Simulation summary

W (space group Im-3m), Os on W's site | optB86b-vdW on r2SCAN geometries (remark: not checked against measurements) | solution energy of Os relative to bulk Os 0.79 eV